Simulation summary

Q: What does DFT-r2SCAN give for interstitial hydrogen neighboring a lanthanum-for-zirconium substitution in monoclinic ZrO2 (P21/c, monoclinic) (charge 0, atom: Zr with 7 O at 2.12 to 2.20 Å and 1 H at 2.32 Å, 2.3 Å from the defect)?
A: The net Bader charge on Zr in the ground state is 2.65 e and the Δq_Bader(Zr) relative to the pristine bulk is -0.01 e.